Within HSE06 (partly with r²SCAN force constants) + T-matrix and Boltzmann transport, Sb incorporated on the C sublattice (Sb_C) in 4H-CSi (4H structure, h site of the C sublattice, charge-neutral, 1 unpaired spin, 1×10²⁰ defects per cm³) (remark: the same calculation in r2SCAN missed its lab check; leaves out scattering by the defect's spin or reorientation; from a small supercell, whose images affect the defect strongly) is found to have a ⟨τph-def⁻¹⟩ at 2 THz of 2.2 ns⁻¹, a ⟨τph-def⁻¹⟩ at 3 THz of 44 ns⁻¹, a ⟨τph-def⁻¹⟩ at 4 THz of 520 ns⁻¹, a ⟨τph-def⁻¹⟩ at 6 THz of 72 ns⁻¹, a ⟨τph-def⁻¹⟩ at 8 THz of 110 ns⁻¹ and a ⟨τph-def⁻¹⟩ at 12 THz of 110 ns⁻¹.